Computed values

monoclinic Ba2YCuS4 in C2/m / hybrid DFT (HSE06) / theoretical least direct gap: 2.08 eV
tetragonal Ag2ZnGeTe4 in I-42m / hybrid DFT (HSE06) / theoretical least direct gap: 0.34 eV
tetragonal K2MoF5 in P4/mmm / r²SCAN+U / theoretical least direct gap: 4.08 eV
cubic Sr2ZnH6 in Fm-3m / hybrid DFT (HSE06) / theoretical least direct gap: 2.29 eV
monoclinic K3NiO3 in C2/m / DFT (r2SCAN) / theoretical least direct gap: 1.08 eV
chalcopyrite BeSiAs2 in I-42d / hybrid DFT (HSE06) / theoretical least direct gap: 1.65 eV / density: 4.11 g/cm³
orthorhombic Ba4MnO5 in Pmmn / r²SCAN+U / theoretical least direct gap: 0.77 eV
triclinic BaZnSi2Te6 in P1 / HSEsol / theoretical least direct gap: 2.11 eV / density: 5.29 g/cm³